| crystal | system | theory | remark | result |
|---|---|---|---|---|
| silicon dangling bond back-bonded to three oxygen atoms near the interface of SiO2 with Si(001) | 3.1 Å into the amorphous SiO2 from interface 1, total charge 0, reaction: Si• + H2 → Si-H + H | DFT (r2SCAN) | one path at one site in one model; an end point may not be fully relaxed; the products have a lower arrangement; the same calculation in HSE06 missed its lab check | energy of the final state relative to the neutral dangling bond alone and H2 in the gas 0.31 eV |
| near-interface N-Ga3 dangling bond for Si3N4 on GaN(1-100) | 1.0 Å into the GaN from interface 2, total charge 0, reaction: N• + H2 → N-H + H | RPBE | one path at one site in one model; not checked against measurements | energy of the final state relative to the neutral dangling bond alone and H2 in the gas 0.54 eV; reaction energy from separated reactants to separated products 0.26 eV |
| a Ga dangling bond (backed by three N) near the interface of Al2O3 on Al0.25Ga0.75N(0001) | 0.9 Å into the Al0.25Ga0.75N from interface 1, the Ga face, (0001), of Al0.25Ga0.75N against Al2O3, total charge 0, reaction: Ga• + H2 → Ga-H + H | LC-ωPBE | one path at one site in one model; the end was held apart, and is no minimum; not checked against measurements | energy of the final state relative to the neutral dangling bond alone and H2 in the gas 1.38 eV |